First-principles data

B$_2$Ir$_2$NSr in I4/mmm, at 5 GPa by r2SCAN+SOC -> theoretical band gap 0.0 eV
CuTl3Sb2Te2 in P-4m2 by PET-OMAD-S (machine-learned potential) -> formation energy 0.1 eV/atom
AuAg4In in P3m1 by PET-OMAD-S (machine-learned potential) -> elastic constant C44 33.93 GPa, Poisson's ratio (Hill average) 0.379, longitudinal speed of sound in a polycrystal 3.498 km/s, transverse speed of sound in a polycrystal 1.543 km/s, elastic Debye temperature 199.2 K
KVOBr3Cl in P1, -0.75% biaxial strain in the (001) plane by DSH -> theoretical smallest direct gap 3.552 eV
CrPdPt$_2$ in P4/mmm by r2SCAN -> density of states within about 0.2 eV of the Fermi level 1.278 states/eV per atom, mean Fermi velocity 3.047 10⁵ m/s, spin polarisation near the Fermi level 42.35 %, largest spin moment on one atom 3.246 μB
L12 CrPd$_3$ by PBEsol (remark: not the ground state) -> lowest optical phonon at the zone centre (negative if imaginary) 150.6 cm⁻¹
Cu$_2$ZnSiS$_4$ (copper zinc silicon sulfide) in Pc, -1.5% biaxial strain in the (001) plane by r2SCAN -> lowest optical phonon at the zone centre (negative if imaginary) 67.61 cm⁻¹, mean electronic relative permittivity 6.753, long-wavelength refractive index (mean over directions) 2.599
Au$_2$Br$_3$Cs$_6$I in C2 by PBEsol -> static dielectric constant 6
AlAuZr in P$\bar{6}$m2 by r2SCAN -> resistivity times mean free path, ρλ (in the basal plane) 17.07 10⁻¹⁶ Ω m², resistivity times mean free path, ρλ (along c) 10.88 10⁻¹⁶ Ω m²
BrFr$_6$ISe$_2$ in P$\bar{6}$m2, -2% biaxial strain in the (0001) plane by HSE06 -> theoretical band gap 2.3 eV
Al$_4$NbTi in F$\bar{4}$3m by r2SCAN -> density of states within about 0.2 eV of the Fermi level 0.443 states/eV per atom, Drude plasma energy (mean over directions) 3.694 eV, resistivity times mean free path, ρλ (mean over directions) 17.02 10⁻¹⁶ Ω m²
AuIn$_3$Sb$_4$ in I$\bar{4}$2m by vdW-DF -> volume 38 Å³/atom
In2GaAlSb2P2 in #1 by PET-OMat-S+D3(BJ) (machine-learned potential) -> shear modulus (Hill average) 30.01 GPa, Young's modulus (Hill average) 76.85 GPa, highest zone-centre vibration of the computed cell 421.1 cm⁻¹, energy of mixing from In2GaAlP4 and In2GaAlSb4 in the I-4 structure 21.76 meV/atom, Poisson's ratio (Hill average) 0.281, Vickers hardness (empirical estimate) 4.531 GPa
CdMgSTe in R3m, +1% biaxial strain in the (0001) plane by r2SCAN -> theoretical smallest direct gap 1.356 eV
AuCuZr$_4$ in Cmmm by PBEsol -> formation energy -0.3 eV/atom
LiN$_3$ (lithium azide) in R$\bar{3}$m by mBEEF -> mean electron effective mass 1.69 m_e